formula  theory  remark  result
chalcopyrite MgGeAs2(110)/rhombohedral TlSbTe2(10-11) junction  r2SCAN+rVV10  -  work of separation 0.51 J m-2; minimum distance across the interface d_min 2.62 Å; interface dipole Δ 0.60 eV
R-3m B13C2(0001) on F-43m AlAs(110)  r2SCAN+rVV10  this method failed a lab check: work of separation  work of separation 1.78 J m-2
La2Ni3/β-Ga2O3(-201)  r²SCAN  -  interfacial energy γ -3.64 J m-2
cubic NiAl(110) deposited on orthorhombic CaNb2O4(100)  r2SCAN+rVV10 with HSE06 band edges  this method failed a lab check: a barrier's change between two metals on one substrate  Ec − EF at the interface 1.74 eV; EF − Ev at the interface 0.35 eV
tetragonal Ta3B2(100)/orthorhombic Sb2Se3(100) junction  r2SCAN+rVV10  -  minimum distance across the interface d_min 2.12 Å; interface dipole Δ -1.53 eV
TaN(10-10) (P-6m2)/orthorhombic CsPbBr3(010) junction  r2SCAN+rVV10  -  minimum distance across the interface d_min 3.23 Å; interface dipole Δ -0.20 eV
a-B0.9Nb0.1O1.6 gate dielectric on 4H-SiC  r2SCAN with hybrid band edges  a learned potential made the glass  valence-band offset (4H-SiC minus B0.9Nb0.1O1.6) 3.495 eV
hexagonal V2AlC(0001)/trigonal InSiTe3(0001) junction  r2SCAN+rVV10  this method failed a lab check: work of separation  work of separation 2.63 J m-2